DFT results

HSE06 hybrid DFT gives NiAl4Sn (P4/mmm) a lowest optical-branch frequency at the BZ center (negative for an imaginary mode) of 108.0 cm⁻¹.

SevenNet-l3i5 (machine-learned potential) gives manganese diboride (P6_3/mmc) a lowest optical-branch frequency at the BZ center (negative for an imaginary mode) of 106.5 cm⁻¹.

DFT (PBEsol) predicts that Ag2ZnSiS2Se2 (Fmm2) (fixed Ag2ZnGeS2Se2 cell) has a lowest optical-branch frequency at the BZ center (negative for an imaginary mode) of 43.19 cm⁻¹.

DFT (PBEsol) gives Lu2TaNbSe8 (C2) a lowest optical-branch frequency at the BZ center (negative for an imaginary mode) of 44.54 cm⁻¹.

r2SCAN meta-GGA predicts that Al4Se3O2 (C2/m) has a lowest optical-branch frequency at the BZ center (negative for an imaginary mode) of -72.91 cm⁻¹.

DFT (PBEsol) predicts that Cd3Mg2STe4 (R3m) has a lowest optical-branch frequency at the BZ center (negative for an imaginary mode) of 21.51 cm⁻¹.

DFT (PBEsol) gives SrMgC2O6 (R-3) (-1% biaxial strain in the (0001) plane) a lowest optical-branch frequency at the BZ center (negative for an imaginary mode) of 93.64 cm⁻¹, an average electronic part of the relative permittivity of 2.773, a mean long-wavelength refractive index of 1.665 and a Δn (ne − no) of -0.176.

PET-OMat-S (machine-learned potential) predicts that beta-molybdenum monoboride (Cmcm) (+0.5% isotropic strain within the (010) plane) has a lowest optical-branch frequency at the BZ center (negative for an imaginary mode) of 204.0 cm⁻¹.